First-principles data

| Crystal | Space group | Theory | ΔH_mix from the I4/mmm end members In and Ge [meV/atom] |
|---|---|---|---|
| InGe | P4/mmm | RPA@r²SCAN | 29.68 |